Simulation summary

* (100) SrMgSi surface (Pnma, no. 62), film 3.9 angstroms in thickness: CHGNet 0.3.0+D3(BJ) (machine-learned potential) specific surface energy 0.75 J/m2
* SnGe3 (R-3m, no. 166): r²SCAN+SOC density of electronic states g(E) within roughly 0.4 eV on either side of the Fermi level 0.053 states/eV per atom
* Ag2HgSnSe2Te2 (Fmm2, no. 42), Cd replacing Hg, sublattice concentration 1/4: HSE (remark: doubtful: the average over energy may be far from the value at the Fermi level itself, and can even change the other way) density of electronic states g(E) within roughly 0.4 eV on either side of the Fermi level 0.051 states/eV per atom
* La2Ni2Zn (Immm, no. 71): GGA-PBEsol theoretical band-gap energy 0.00 eV
* Ru2CoAl3 (P-3m1, no. 164): GGA-PBEsol ΔE_f -0.63 eV atom⁻¹
* Hf3S5Te (P31m, no. 157), sheet, 2L: r²SCAN (remark: doubtful) ionization potential (IP) 6.10 eV
* VSnSe4 (P2/m, no. 10): HSEsol theoretical band-gap energy 0.00 eV
* (010) BaWN3 surface (C2/m, no. 12), film 5.8 angstroms in thickness: r²SCAN+D3(BJ)+SOC (remark: doubtful: it includes the strain energy of another functional's geometry) specific surface energy 1.05 J/m2
* CuHg2AlSe4 (I-4), In substituting for Hg (site 1 of 2), 1 in 8: r²SCAN unit-cell edge length a 5.958 Å, unit-cell parameter c 11.49 Å, average distance from the dopant site to its 4 nearest neighbors 2.653 Å, relative change in mean atomic volume 1.040 %
* Ti4Rh2Pt2CuAg3Al4 (I-42m, no. 121): HSE theoretical band-gap energy 0.00 eV
* Rb2NaIrBr6 (P-3m1), (10-10) surface, 6.4 Å film: HSE specific surface energy 0.08 J/m2
* (11-20) KClF6 surface (R-3, no. 148), film 3.7 angstroms in thickness: HSE (remark: doubtful) theoretical direct gap E_g,dir 4.393 eV